{"formula": "Ga2AlAs3(11-20) slab", "sg": "P3m1, No. 156", "case": "8.0 Å thick layer", "xc": "DFT-LDA", "remark": "doubtful: it includes the strain energy of another functional's geometry", "surface energy [J/m²]": 0.84}
{"formula": "Ti2CN(010) slab", "sg": "Pmmn, No. 59", "case": "6.4 Å thick layer", "xc": "DFT (PBE)", "remark": "doubtful: it includes the strain energy of another functional's geometry", "surface energy [J/m²]": 1.35}
{"formula": "w-BN(10-10) slab", "case": "6.6 Å thick layer", "xc": "PET-OMAD-S (machine-learned potential)", "surface energy [J/m²]": 0.29}
{"formula": "CoCu", "sg": "P63/mmc", "case": "(10-10) surface, 8.6 Å film", "xc": "SevenNet-0 (machine-learned potential)", "surface energy [J/m²]": 1.64}
{"formula": "Ca2SbBr(11-20) slab", "sg": "P-6m2, No. 187", "case": "7.9 Å thick layer", "xc": "PET-OMat-S (machine-learned potential)", "surface energy [J/m²]": 0.27}
{"formula": "Co", "sg": "Fm-3m", "case": "(111) surface, 10.0 Å film", "xc": "DFT (PBEsol)", "remark": "doubtful", "surface energy [J/m²]": 3.07, "expt.": "Co (Fm-3m): mean surface energy 1.95 J/m² (solid-vapour, near melting point)"}
{"formula": "Sn2CuCo(11-20) slab", "sg": "P-3m1, No. 164", "case": "7.9 Å thick layer", "xc": "MACE-MPA-0 (machine-learned potential)", "surface energy [J/m²]": 1.00}
{"formula": "Ge3SSeTe(11-20) slab", "sg": "P3m1, No. 156", "case": "7.9 Å thick layer", "xc": "DFT-LDA", "remark": "doubtful: it includes the strain energy of another functional's geometry", "surface energy [J/m²]": 0.36}
{"formula": "AlCuTe2(11-20) slab", "sg": "R-3m, No. 166", "case": "6.0 Å thick layer", "xc": "PET-MAD-S 1.6 (machine-learned potential)", "surface energy [J/m²]": 0.59}
{"formula": "orthorhombic PdSi(100) slab", "case": "11.1 Å thick layer", "xc": "r2SCAN meta-GGA", "surface energy [J/m²]": 1.67}
{"formula": "Ti3Cr2N5", "sg": "C2/m", "case": "(100) surface, 4.3 Å film", "xc": "DFT (PBEsol)", "surface energy [J/m²]": 2.83}
{"formula": "AlGa2SbAs2(100) slab", "sg": "I-4m2, No. 119", "case": "8.2 Å thick layer", "xc": "r2SCAN meta-GGA", "surface energy [J/m²]": 0.67}
{"formula": "Sn3Cu2Au(110) slab", "sg": "C2/m, No. 12", "case": "12.4 Å thick layer", "xc": "DFT (PBEsol)", "surface energy [J/m²]": 0.92}
{"formula": "B2 AlRu(110) slab", "case": "10.6 Å thick layer", "xc": "revPBE", "remark": "doubtful: it includes the strain energy of another functional's geometry", "surface energy [J/m²]": 2.16}
{"formula": "Hf3CN2(110) slab", "sg": "I4/mmm, No. 139", "case": "11.4 Å thick layer", "xc": "PET-OMAD-S (machine-learned potential)", "surface energy [J/m²]": 1.58}
{"formula": "WNbCN(11-20) slab", "sg": "P3m1, No. 156", "case": "5.9 Å thick layer", "xc": "PET-MAD-S 1.6 (machine-learned potential)", "surface energy [J/m²]": 3.26}